First-principles data

Compound  Space group  Theory  Result
Fe1 Ge1 N1 U1  P4/nmm, No. 129  DFT (r2SCAN)  Im ε_inter at ħω = 3 eV 14; Im ε_inter at ħω = 5 eV 7.4
Pt2ScO6  P-31m  DFT (r2SCAN)  Im ε_inter at ħω = 0.5 eV 7.3; Im ε_inter at ħω = 0.75 eV 6.1; Im ε_inter at ħω = 1 eV 3.3; Im ε_inter at ħω = 1.25 eV 0.63; Im ε_inter at ħω = 1.5 eV 0.93; Im ε_inter at ħω = 2 eV 0.73
Mg4IrPdSi2  P-6m2  DFT (r2SCAN)  Im ε_inter at ħω = 3 eV 13; Im ε_inter at ħω = 5 eV 7.5
Ti4ZnGeC2  P-6m2  DFT (r2SCAN)  Im ε_inter at ħω = 0.5 eV 58; Im ε_inter at ħω = 0.75 eV 44; Im ε_inter at ħω = 1 eV 45; Im ε_inter at ħω = 1.25 eV 25; Im ε_inter at ħω = 1.5 eV 18; Im ε_inter at ħω = 2 eV 17
yttrium hafnium zirconium nitride Y3HfZr2N6  C2/m, No. 12  DFT (r2SCAN)  Im ε_inter at ħω = 3 eV 1.7; Im ε_inter at ħω = 5 eV 3.6
Pt2B  Fm-3m  DFT (r2SCAN)  Im ε_inter at ħω = 3 eV 13; Im ε_inter at ħω = 5 eV 10
TaPd2Zn  P4/mmm  DFT (r2SCAN)  Im ε_inter at ħω = 0.5 eV 30; Im ε_inter at ħω = 0.75 eV 34; Im ε_inter at ħω = 1 eV 34; Im ε_inter at ħω = 1.25 eV 31; Im ε_inter at ħω = 1.5 eV 29; Im ε_inter at ħω = 2 eV 18
RhPt2Cu  Cmmm  DFT (r2SCAN)  Im ε_inter at ħω = 3 eV 11; Im ε_inter at ħω = 5 eV 4.9
zirconium iridium boride ZrIr3B4  P63/m, No. 176  DFT (r2SCAN)  Im ε_inter at ħω = 0.5 eV 19; Im ε_inter at ħω = 0.75 eV 20; Im ε_inter at ħω = 1 eV 18; Im ε_inter at ħω = 1.25 eV 20; Im ε_inter at ħω = 1.5 eV 17; Im ε_inter at ħω = 2 eV 20
intermetallic BaAu4In2  I4/mcm, No. 140  DFT (r2SCAN)  Im ε_inter at ħω = 0.5 eV 46; Im ε_inter at ħω = 0.75 eV 26; Im ε_inter at ħω = 1 eV 14; Im ε_inter at ħω = 1.25 eV 17; Im ε_inter at ħω = 1.5 eV 19; Im ε_inter at ħω = 2 eV 21
yttrium silicide Y2Si  P-62m, No. 189  DFT (r2SCAN)  Im ε_inter at ħω = 0.5 eV 17; Im ε_inter at ħω = 0.75 eV 13; Im ε_inter at ħω = 1 eV 11; Im ε_inter at ħω = 1.25 eV 11; Im ε_inter at ħω = 1.5 eV 15; Im ε_inter at ħω = 2 eV 18
titanium palladium carbide Ti2PdC  R3m, No. 160  DFT (r2SCAN)  Im ε_inter at ħω = 0.5 eV 71; Im ε_inter at ħω = 0.75 eV 49; Im ε_inter at ħω = 1 eV 36; Im ε_inter at ħω = 1.25 eV 19; Im ε_inter at ħω = 1.5 eV 15; Im ε_inter at ħω = 2 eV 17